{"compound": "Ge5Si2C", "space_group": "Pm", "system": "Al_Ge (site 4 of 5), with 2.5% aluminum", "method": "GFN1-xTB (tight binding)", "density of states within about 0.4 eV of the Fermi level [states/eV per atom]": 0.297}
{"compound": "Cd4ZnS4Te(11-20) surface", "space_group": "R3m", "system": "6.2 Å slab", "method": "r2SCAN+D3(BJ)", "surface energy [J/m²]": 0.5}
{"compound": "Al2BAs3(010) surface", "space_group": "Imm2", "system": "11.4 Å slab", "method": "WC", "remark": "doubtful: it includes the strain energy of another functional's geometry", "surface energy [J/m²]": 1.0}
{"compound": "calcium lead titanium oxide (CaPbTi2O6)", "space_group": "Amm2", "system": "Va_O (q = 0) (site 1 of 4), 30-atom cell, chemical potentials of the pure elements", "method": "SCAN+rVV10", "remark": "doubtful: it includes the strain energy of another functional's geometry", "formation energy [eV]": 6.2}
{"compound": "intermetallic FeCo5", "space_group": "P4/mmm", "method": "MACE-MPA-0 (machine-learned potential)", "formation energy [eV per atom]": 0.0}
{"compound": "alpha-antimony tritelluride", "system": "Li_Sb, on 1 of 14 sublattice sites", "method": "rVV10", "substitution energy [eV]": -0.6}
{"compound": "intermetallic TiVZn4", "space_group": "P4/mmm", "method": "DFT (LDA)", "density of states within about 0.2 eV of the Fermi level [states/eV per atom]": 0.575}
{"compound": "intermetallic ZrNi2Sn(10-10) surface", "space_group": "P6_3/mmc", "system": "11.0 Å slab", "method": "r2SCAN+rVV10", "density of states within about 0.2 eV of the Fermi level [states/eV per atom]": 0.747}
{"compound": "BaSr2Pd", "space_group": "Cmcm", "method": "DFT-HSE06", "density of states within about 0.2 eV of the Fermi level [states/eV per atom]": 0.490}
{"compound": "alpha-tin", "space_group": "Fd-3m", "system": "Lu_Sn, on 1 of 32 sublattice sites", "method": "DFT-HSE06", "density of states within about 0.4 eV of the Fermi level [states/eV per atom]": 0.182}
{"compound": "cadmium mercury telluride (Cd5HgTe6)", "space_group": "C2", "method": "Stillinger-Weber (force field)", "volume [Å³ per atom]": 34}
{"compound": "lanthanum copper manganese germanide (La2Cu3MnGe4)", "space_group": "C222", "system": "In_Ge (site 1 of 3), on 1 of 12 sublattice sites", "method": "MACE-MPA-0 (machine-learned potential)", "substitution energy [eV]": 0.5}
{"compound": "intermetallic ScCr3W2", "space_group": "Cm", "method": "DFT-HSE06", "computed band gap [eV]": 0.0}
{"compound": "K2PdSSe", "space_group": "Cm", "method": "MACE-MPA-0+D3(BJ) (machine-learned potential)", "bulk modulus [GPa]": 33}
{"compound": "B20 iron monosilicide", "system": "Ge_Fe, on 1 of 16 sublattice sites", "method": "BEEF-vdW", "net spin moment of the cell [μB]": 2, "largest spin moment on one atom [μB]": 0.499}
{"compound": "NbMoSi", "space_group": "P-62m", "system": "Mn substituting for Mo, 11.1% Mn", "method": "DFT-HSE06", "density of states within about 0.4 eV of the Fermi level [states/eV per atom]": 0.263}